[PET-OMat-S (machine-learned potential)] RhCuSn3 in I4mm: elastic tensor component C44 = 4.09 GPa, ν (Hill average) = 0.423
[MACE-MPA-0 (machine-learned potential)] Na2ThAs2 in P-3m1: elastic tensor component C44 = 27.83 GPa, ν (Hill average) = 0.275, v_L (polycrystal) = 3.889 km s⁻¹, transverse elastic wave velocity in the polycrystal = 2.167 km s⁻¹, elastic-constant Debye temperature T_D = 240.3 K
[PET-OMat-S (machine-learned potential)] V4CrRu3 in P4/mmm: elastic tensor component C44 = 88.84 GPa, ν (Hill average) = 0.319, v_L (polycrystal) = 6.420 km s⁻¹, transverse elastic wave velocity in the polycrystal = 3.312 km s⁻¹, elastic-constant Debye temperature T_D = 466.6 K
[PET-OMat-S (machine-learned potential)] Pb3Zn2Te5 in R-3m: elastic tensor component C44 = 15.49 GPa, ν (Hill average) = 0.418, v_L (polycrystal) = 2.577 km s⁻¹, transverse elastic wave velocity in the polycrystal = 0.969 km s⁻¹, elastic-constant Debye temperature T_D = 104.6 K
[HSE06 hybrid DFT] LaAlS3 in R-3c (remark: doubtful: the cell is unstable against strain in DFT): elastic tensor component C44 = 29.33 GPa, ν (Hill average) = 0.339, v_L (polycrystal) = 5.555 km s⁻¹, transverse elastic wave velocity in the polycrystal = 2.744 km s⁻¹, elastic-constant Debye temperature T_D = 336.2 K
[PET-MAD-S 1.6 (machine-learned potential)] ordered Mg0.5Cd0.5TlF3 in P4/mmm: elastic tensor component C44 = 21.85 GPa, ν (Hill average) = 0.326, v_L (polycrystal) = 3.908 km s⁻¹, transverse elastic wave velocity in the polycrystal = 1.985 km s⁻¹, elastic-constant Debye temperature T_D = 266.1 K
[Stillinger-Weber (force field)] CdZn5S5Se in P3m1: elastic tensor component C44 = 27.78 GPa, ν (Hill average) = 0.327, v_L (polycrystal) = 5.264 km s⁻¹, transverse elastic wave velocity in the polycrystal = 2.668 km s⁻¹, elastic-constant Debye temperature T_D = 322.1 K
[PET-OMat-S (machine-learned potential)] Cu6AgAuZn4 in I4/mmm: elastic tensor component C44 = 70.42 GPa, ν (Hill average) = 0.391, v_L (polycrystal) = 4.011 km s⁻¹, transverse elastic wave velocity in the polycrystal = 1.700 km s⁻¹, elastic-constant Debye temperature T_D = 239.9 K
[r2SCAN meta-GGA] LiNbIrGa in F-43m: elastic tensor component C44 = 129.1 GPa, ν (Hill average) = 0.292, v_L (polycrystal) = 5.386 km s⁻¹, transverse elastic wave velocity in the polycrystal = 2.917 km s⁻¹, elastic-constant Debye temperature T_D = 398.5 K
[PET-MAD-S 1.6 (machine-learned potential)] Sc5GeTe4 in I4/m: elastic tensor component C44 = 24.87 GPa, ν (Hill average) = 0.268, v_L (polycrystal) = 4.480 km s⁻¹, transverse elastic wave velocity in the polycrystal = 2.522 km s⁻¹, elastic-constant Debye temperature T_D = 287.0 K
[HSE06 hybrid DFT] MoV2N in P4/nmm: elastic tensor component C44 = 66.88 GPa, ν (Hill average) = 0.316, v_L (polycrystal) = 7.586 km s⁻¹, transverse elastic wave velocity in the polycrystal = 3.939 km s⁻¹, elastic-constant Debye temperature T_D = 583.2 K
[rigid-ion Morse (force field)] Ba2TiGeO6 in P4/mmm: elastic tensor component C44 = 143.7 GPa, ν (Hill average) = 0.277, v_L (polycrystal) = 6.722 km s⁻¹, transverse elastic wave velocity in the polycrystal = 3.732 km s⁻¹, elastic-constant Debye temperature T_D = 534.5 K
[SevenNet-l3i5 (machine-learned potential)] Y3Pt2AuIn3 in P-62m: elastic tensor component C44 = 27.55 GPa, ν (Hill average) = 0.384, v_L (polycrystal) = 3.491 km s⁻¹, transverse elastic wave velocity in the polycrystal = 1.513 km s⁻¹, elastic-constant Debye temperature T_D = 180.3 K
[MACE-MPA-0 (machine-learned potential)] CrPd5P in P4/mmm: elastic tensor component C44 = 47.69 GPa, ν (Hill average) = 0.333, v_L (polycrystal) = 4.721 km s⁻¹, transverse elastic wave velocity in the polycrystal = 2.361 km s⁻¹, elastic-constant Debye temperature T_D = 318.0 K
[MACE-MPA-0 (machine-learned potential)] KMg4Sb3 in R-3m: elastic tensor component C44 = 13.10 GPa, ν (Hill average) = 0.274, v_L (polycrystal) = 3.516 km s⁻¹, transverse elastic wave velocity in the polycrystal = 1.961 km s⁻¹, elastic-constant Debye temperature T_D = 207.0 K
[PET-OMat-S (machine-learned potential)] YHf4Fe5 in P4/mmm: elastic tensor component C44 = 52.65 GPa, ν (Hill average) = 0.295, v_L (polycrystal) = 4.625 km s⁻¹, transverse elastic wave velocity in the polycrystal = 2.492 km s⁻¹, elastic-constant Debye temperature T_D = 329.2 K
[PET-OMAD-S (machine-learned potential)] Sr2IrPt3Al4 in P-4m2: elastic tensor component C44 = 41.95 GPa, ν (Hill average) = 0.341, v_L (polycrystal) = 4.094 km s⁻¹, transverse elastic wave velocity in the polycrystal = 2.013 km s⁻¹, elastic-constant Debye temperature T_D = 252.1 K
[PET-MAD-S 1.6 (machine-learned potential)] Pb5C3Ge2 in P3m1: elastic tensor component C44 = 23.85 GPa, ν (Hill average) = 0.308, v_L (polycrystal) = 3.260 km s⁻¹, transverse elastic wave velocity in the polycrystal = 1.716 km s⁻¹, elastic-constant Debye temperature T_D = 198.4 K
[PET-OMat-S (machine-learned potential)] CrNi2Al3 in P4/mmm (remark: not the ground state): elastic tensor component C44 = 118.5 GPa, max. Γ phonon freq. (computed cell) = 356.7 cm-1, ν (Hill average) = 0.286, v_L (polycrystal) = 6.632 km s⁻¹, transverse elastic wave velocity in the polycrystal = 3.630 km s⁻¹, elastic-constant Debye temperature T_D = 517.8 K
[PET-OMat-S (machine-learned potential)] Ni5AgP in P4/mmm: elastic tensor component C44 = 62.60 GPa, ν (Hill average) = 0.340, v_L (polycrystal) = 5.462 km s⁻¹, transverse elastic wave velocity in the polycrystal = 2.688 km s⁻¹, elastic-constant Debye temperature T_D = 390.7 K
[PET-OMat-S (machine-learned potential)] CrTlF6 in R-3, using the MoTlF6 cell parameters: elastic tensor component C44 = 9.60 GPa, ν (Hill average) = 0.205, v_L (polycrystal) = 1.782 km s⁻¹, transverse elastic wave velocity in the polycrystal = 1.086 km s⁻¹, elastic-constant Debye temperature T_D = 123.4 K
[PET-OMAD-S (machine-learned potential)] ordered GaP0.2As0.8 in R-3m: elastic tensor component C44 = 47.01 GPa, ν (Hill average) = 0.344, v_L (polycrystal) = 4.316 km s⁻¹, transverse elastic wave velocity in the polycrystal = 2.105 km s⁻¹, elastic-constant Debye temperature T_D = 267.6 K
[PET-OMAD-S (machine-learned potential)] Hf4Cu3 in I4/mmm: elastic tensor component C44 = 70.21 GPa, ν (Hill average) = 0.319, v_L (polycrystal) = 3.836 km s⁻¹, transverse elastic wave velocity in the polycrystal = 1.978 km s⁻¹, elastic-constant Debye temperature T_D = 255.7 K
[SevenNet-l3i5 (machine-learned potential)] Zr3MnAl3Si2 in P-62m: elastic tensor component C44 = 69.21 GPa, ν (Hill average) = 0.323, v_L (polycrystal) = 6.071 km s⁻¹, transverse elastic wave velocity in the polycrystal = 3.108 km s⁻¹, elastic-constant Debye temperature T_D = 404.2 K
[PET-OMat-S (machine-learned potential)] SrEu3Mg4 in P4/mmm: elastic tensor component C44 = 24.37 GPa, ν (Hill average) = 0.225, v_L (polycrystal) = 3.156 km s⁻¹, transverse elastic wave velocity in the polycrystal = 1.881 km s⁻¹, elastic-constant Debye temperature T_D = 193.0 K
[SevenNet-0 (machine-learned potential)] Fe3Pt12Cu in P4/mmm (remark: not the ground state): elastic tensor component C44 = 76.88 GPa, ν (Hill average) = 0.394, v_L (polycrystal) = 4.154 km s⁻¹, transverse elastic wave velocity in the polycrystal = 1.738 km s⁻¹, elastic-constant Debye temperature T_D = 239.3 K
[DFT (PBEsol)] RhSn2 in Fm-3m: elastic tensor component C44 = 32.03 GPa, ν (Hill average) = 0.365, v_L (polycrystal) = 4.235 km s⁻¹, transverse elastic wave velocity in the polycrystal = 1.952 km s⁻¹, elastic-constant Debye temperature T_D = 236.9 K
[MACE-MPA-0 (machine-learned potential)] Ti4CoHg in P4/mmm: elastic tensor component C44 = 71.09 GPa, ν (Hill average) = 0.331, v_L (polycrystal) = 5.026 km s⁻¹, transverse elastic wave velocity in the polycrystal = 2.528 km s⁻¹, elastic-constant Debye temperature T_D = 332.5 K
[PET-OMat-S+D3(BJ) (machine-learned potential)] Bi5SbS4Te5 in P3m1: elastic tensor component C44 = 21.48 GPa, ν (Hill average) = 0.297
[MACE-MPA-0 (machine-learned potential)] Ti2Ta5 in R-3m: elastic tensor component C44 = 19.64 GPa, ν (Hill average) = 0.422, v_L (polycrystal) = 3.774 km s⁻¹, transverse elastic wave velocity in the polycrystal = 1.385 km s⁻¹, elastic-constant Debye temperature T_D = 179.1 K
[SevenNet-0 (machine-learned potential)] V2NbCo3 in P4/mmm (remark: doubtful: it relaxed to a cell whose proportions differ from the given one's by over 8%): elastic tensor component C44 = 59.84 GPa, ν (Hill average) = 0.426, v_L (polycrystal) = 4.950 km s⁻¹, transverse elastic wave velocity in the polycrystal = 1.774 km s⁻¹, elastic-constant Debye temperature T_D = 258.4 K
[SevenNet-l3i5 (machine-learned potential)] In2Al4As5P in P3m1: elastic tensor component C44 = 24.60 GPa, ν (Hill average) = 0.290, empirically estimated Vickers hardness = 4.345 GPa, v_L (polycrystal) = 4.858 km s⁻¹, transverse elastic wave velocity in the polycrystal = 2.643 km s⁻¹, elastic-constant Debye temperature T_D = 300.3 K